{"compound": "orthorhombic RbPtPaSe3", "space_group": "Cmcm, no. 63", "method": "r2SCAN+rVV10", "electron density of states mass [m_e]": 16, "effective density of conduction states at 300 K [per cm³]": 1.6e+21, "distance to the next conduction band [eV]": 0.00, "hole mass [m_e]": 1.5, "hole density of states mass [m_e]": 3.1, "effective density of valence states at 300 K [per cm³]": 1.3e+20}
{"compound": "C4H8F4MoN2O4Zn", "space_group": "P3121", "method": "r2SCAN+rVV10", "electron density of states mass [m_e]": 23, "effective density of conduction states at 300 K [per cm³]": 2.7e+21, "distance to the next conduction band [eV]": 0.00, "hole mass [m_e]": 3.3, "hole density of states mass [m_e]": 3.2, "effective density of valence states at 300 K [per cm³]": 1.5e+20}
{"compound": "orthorhombic BiCdSe2Br", "space_group": "Pnma, no. 62", "method": "r2SCAN+rVV10", "electron density of states mass [m_e]": 0.66, "effective density of conduction states at 300 K [per cm³]": 1.3e+19, "distance to the next conduction band [eV]": 0.00, "hole mass [m_e]": 1.8, "hole density of states mass [m_e]": 2.7, "effective density of valence states at 300 K [per cm³]": 1.1e+20}
{"compound": "monoclinic silver orthovanadate (Ag3VO4)", "space_group": "C2/c, no. 15", "method": "r²SCAN", "electron density of states mass [m_e]": 2.6, "effective density of conduction states at 300 K [per cm³]": 1.1e+20, "distance to the next conduction band [eV]": 0.71, "hole mass [m_e]": 1.4, "hole density of states mass [m_e]": 2.6, "effective density of valence states at 300 K [per cm³]": 1e+20}
{"compound": "orthorhombic potassium dichloroargentate (KAgCl2)", "space_group": "Cmcm, no. 63", "method": "r2SCAN+rVV10", "electron density of states mass [m_e]": 0.43, "effective density of conduction states at 300 K [per cm³]": 7.1e+18, "distance to the next conduction band [eV]": 2.12, "hole mass [m_e]": 1.5, "hole density of states mass [m_e]": 2.0, "effective density of valence states at 300 K [per cm³]": 7.1e+19}
{"compound": "triclinic C19H12BrN", "space_group": "P-1, no. 2", "method": "r2SCAN+rVV10", "electron density of states mass [m_e]": 4.2, "effective density of conduction states at 300 K [per cm³]": 2.1e+20, "distance to the next conduction band [eV]": 0.00, "hole mass [m_e]": 6.4, "hole density of states mass [m_e]": 5.4, "effective density of valence states at 300 K [per cm³]": 3.1e+20}
{"compound": "brannerite-type manganese metavanadate", "method": "r2SCAN+U", "electron density of states mass [m_e]": 4.0, "effective density of conduction states at 300 K [per cm³]": 2e+20, "distance to the next conduction band of its spin [eV]": 0.10, "distance to the conduction bottom of the other spin [eV]": 0.19, "hole mass [m_e]": 1.5, "hole density of states mass [m_e]": 1.4}
{"compound": "trigonal Cs3Cd2GeBr9", "space_group": "P-3m1, no. 164", "method": "r2SCAN+rVV10", "electron density of states mass [m_e]": 0.25, "effective density of conduction states at 300 K [per cm³]": 3.1e+18, "distance to the next conduction band [eV]": 2.03, "hole mass [m_e]": 0.65, "hole density of states mass [m_e]": 1.0, "effective density of valence states at 300 K [per cm³]": 2.6e+19}
{"compound": "monoclinic C4H14Na2O9S4", "space_group": "Pc, no. 7", "method": "r2SCAN+rVV10", "electron density of states mass [m_e]": 13, "effective density of conduction states at 300 K [per cm³]": 1.2e+21, "distance to the next conduction band [eV]": 0.00, "hole mass [m_e]": 20, "hole density of states mass [m_e]": 16, "effective density of valence states at 300 K [per cm³]": 1.7e+21}
{"compound": "monoclinic LiThBr5", "space_group": "C2/c, no. 15", "method": "r2SCAN+rVV10", "electron density of states mass [m_e]": 25, "effective density of conduction states at 300 K [per cm³]": 3.1e+21, "distance to the next conduction band [eV]": 0.00, "hole mass [m_e]": 6.2, "hole density of states mass [m_e]": 12, "effective density of valence states at 300 K [per cm³]": 9.9e+20}
{"compound": "indium vanadate-I", "method": "r²SCAN", "electron density of states mass [m_e]": 4.0, "effective density of conduction states at 300 K [per cm³]": 2e+20, "distance to the next conduction band [eV]": 0.22, "hole mass [m_e]": 3.5, "hole density of states mass [m_e]": 3.9, "effective density of valence states at 300 K [per cm³]": 1.9e+20}
{"compound": "rhombohedral Rb3Np3SnS8", "space_group": "R-3m, no. 166", "method": "r2SCAN+rVV10", "electron density of states mass [m_e]": 4.5, "effective density of conduction states at 300 K [per cm³]": 2.4e+20, "distance to the next conduction band of its spin [eV]": 0.00, "hole mass [m_e]": 1.1, "hole density of states mass [m_e]": 2.7, "effective density of valence states at 300 K [per cm³]": 1.1e+20}
{"compound": "orthorhombic CdZnCo2F8", "space_group": "Cmmm, no. 65", "method": "r2SCAN+U", "electron density of states mass [m_e]": 0.49, "effective density of conduction states at 300 K [per cm³]": 8.6e+18, "distance to the next conduction band of its spin [eV]": 0.69, "hole density of states mass [m_e]": 25, "effective density of valence states at 300 K [per cm³]": 3.2e+21, "distance to the next valence band of its spin [eV]": 0.00}
{"compound": "tetragonal CaCu2SiSe4", "space_group": "I-42m, no. 121", "method": "r²SCAN", "electron density of states mass [m_e]": 0.19, "effective density of conduction states at 300 K [per cm³]": 2.1e+18, "distance to the next conduction band [eV]": 0.40, "hole mass [m_e]": 0.84, "hole density of states mass [m_e]": 1.3, "effective density of valence states at 300 K [per cm³]": 3.7e+19}
{"compound": "monoclinic CaAsO2I", "space_group": "P21/m, no. 11", "method": "r²SCAN", "electron density of states mass [m_e]": 3.3, "effective density of conduction states at 300 K [per cm³]": 1.5e+20, "distance to the next conduction band [eV]": 0.74, "hole mass [m_e]": 1.7, "hole density of states mass [m_e]": 4.0, "effective density of valence states at 300 K [per cm³]": 2e+20}
{"compound": "monoclinic CuTeF6", "space_group": "C2/c, no. 15", "method": "r²SCAN", "electron density of states mass [m_e]": 7.4, "effective density of conduction states at 300 K [per cm³]": 5e+20, "distance to the next conduction band of its spin [eV]": 2.95, "hole mass [m_e]": 2.6, "hole density of states mass [m_e]": 4.2, "effective density of valence states at 300 K [per cm³]": 2.1e+20}
{"compound": "orthorhombic Ca4MnN4", "space_group": "Pnma, no. 62", "method": "r²SCAN", "electron density of states mass [m_e]": 9.4, "effective density of conduction states at 300 K [per cm³]": 7.3e+20, "distance to the next conduction band of its spin [eV]": 0.00, "hole mass [m_e]": 7.7, "hole density of states mass [m_e]": 5.8, "effective density of valence states at 300 K [per cm³]": 3.5e+20}
{"compound": "Mo4O11", "space_group": "Cc", "method": "r2SCAN+U", "electron density of states mass [m_e]": 2.2, "effective density of conduction states at 300 K [per cm³]": 8.4e+19, "distance to the next conduction band of its spin [eV]": 0.00, "distance to the conduction bottom of the other spin [eV]": 0.04, "hole mass [m_e]": 1.6, "hole density of states mass [m_e]": 3.8}
{"compound": "RbNaZrO3", "space_group": "C2/c", "method": "r²SCAN", "electron density of states mass [m_e]": 0.53, "effective density of conduction states at 300 K [per cm³]": 9.7e+18, "distance to the next conduction band [eV]": 0.67, "hole mass [m_e]": 3.4, "hole density of states mass [m_e]": 9.2, "effective density of valence states at 300 K [per cm³]": 7e+20}
{"compound": "monoclinic InTiVI6", "space_group": "C2, no. 5", "method": "r2SCAN+U+rVV10", "electron density of states mass [m_e]": 4.7, "effective density of conduction states at 300 K [per cm³]": 2.5e+20, "distance to the next conduction band of its spin [eV]": 0.02, "distance to the conduction bottom of the other spin [eV]": 0.76, "hole mass [m_e]": 0.53, "hole density of states mass [m_e]": 0.44}
{"compound": "orthorhombic calcium manganite (CaMnO3)", "space_group": "Imma, no. 74", "method": "r2SCAN+U", "electron density of states mass [m_e]": 1.7, "effective density of conduction states at 300 K [per cm³]": 5.8e+19, "distance to the next conduction band of its spin [eV]": 0.12, "hole mass [m_e]": 1.8, "hole density of states mass [m_e]": 4.1, "effective density of valence states at 300 K [per cm³]": 2.1e+20}
{"compound": "monoclinic PIO4", "space_group": "C2/c, no. 15", "method": "r²SCAN", "electron density of states mass [m_e]": 1.6, "effective density of conduction states at 300 K [per cm³]": 5.3e+19, "distance to the next conduction band [eV]": 0.59, "hole mass [m_e]": 2.6, "hole density of states mass [m_e]": 4.0, "effective density of valence states at 300 K [per cm³]": 2e+20}
{"compound": "Cs5Au4I", "space_group": "P4/mmm", "method": "r²SCAN", "electron density of states mass [m_e]": 0.81, "effective density of conduction states at 300 K [per cm³]": 1.8e+19, "distance to the next conduction band [eV]": 0.39, "hole mass [m_e]": 0.40, "hole density of states mass [m_e]": 0.36, "effective density of valence states at 300 K [per cm³]": 5.5e+18}
{"compound": "C4H8N2OS", "space_group": "P21/c", "method": "r2SCAN+rVV10", "electron density of states mass [m_e]": 3.3, "effective density of conduction states at 300 K [per cm³]": 1.5e+20, "distance to the next conduction band [eV]": 0.00, "hole mass [m_e]": 17, "hole density of states mass [m_e]": 12, "effective density of valence states at 300 K [per cm³]": 1e+21}
{"compound": "orthorhombic KHgI3·H2O", "space_group": "Pna21, no. 33", "method": "r2SCAN+rVV10", "electron density of states mass [m_e]": 0.33, "effective density of conduction states at 300 K [per cm³]": 4.7e+18, "distance to the next conduction band [eV]": 0.13, "hole mass [m_e]": 1.1, "hole density of states mass [m_e]": 1.2, "effective density of valence states at 300 K [per cm³]": 3.2e+19}
{"compound": "monoclinic CaAsF5", "space_group": "P21/c, no. 14", "method": "r²SCAN", "electron density of states mass [m_e]": 5.0, "effective density of conduction states at 300 K [per cm³]": 2.8e+20, "distance to the next conduction band [eV]": 0.00, "hole mass [m_e]": 6.6, "hole density of states mass [m_e]": 5.6, "effective density of valence states at 300 K [per cm³]": 3.3e+20}
{"compound": "triclinic C7H11N3O2S", "space_group": "P-1, no. 2", "method": "r2SCAN+rVV10", "electron density of states mass [m_e]": 10, "effective density of conduction states at 300 K [per cm³]": 8.3e+20, "distance to the next conduction band [eV]": 0.11, "hole mass [m_e]": 3.8, "hole density of states mass [m_e]": 4.0, "effective density of valence states at 300 K [per cm³]": 2e+20}
{"compound": "trigonal LiAcPuO6", "space_group": "P312, no. 149", "method": "r²SCAN", "electron density of states mass [m_e]": 49, "effective density of conduction states at 300 K [per cm³]": 8.6e+21, "distance to the next conduction band [eV]": 0.93, "hole mass [m_e]": 2.3, "hole density of states mass [m_e]": 3.3, "effective density of valence states at 300 K [per cm³]": 1.5e+20}
{"compound": "monoclinic RbGaBP2O8(OH)", "space_group": "P21/c, no. 14", "method": "r²SCAN", "electron density of states mass [m_e]": 0.53, "effective density of conduction states at 300 K [per cm³]": 9.6e+18, "distance to the next conduction band [eV]": 1.36, "hole mass [m_e]": 6.1, "hole density of states mass [m_e]": 10, "effective density of valence states at 300 K [per cm³]": 8.1e+20}
{"compound": "orthorhombic KMoO2F3", "space_group": "Imma, no. 74", "method": "r²SCAN", "electron density of states mass [m_e]": 7.0, "effective density of conduction states at 300 K [per cm³]": 4.6e+20, "distance to the next conduction band [eV]": 0.06, "hole mass [m_e]": 4.6, "hole density of states mass [m_e]": 11, "effective density of valence states at 300 K [per cm³]": 9.4e+20}
{"compound": "trigonal YAgTe2", "space_group": "P3m1, no. 156", "method": "r2SCAN+rVV10", "electron density of states mass [m_e]": 2.0, "effective density of conduction states at 300 K [per cm³]": 7e+19, "distance to the next conduction band [eV]": 1.35, "hole mass [m_e]": 0.53, "hole density of states mass [m_e]": 1.3, "effective density of valence states at 300 K [per cm³]": 3.9e+19}
{"compound": "AgZnPO4", "space_group": "I-4", "method": "r²SCAN", "electron density of states mass [m_e]": 0.44, "effective density of conduction states at 300 K [per cm³]": 7.4e+18, "hole mass [m_e]": 5.4, "hole density of states mass [m_e]": 17, "effective density of valence states at 300 K [per cm³]": 1.7e+21, "distance to the next valence band [eV]": 0.33}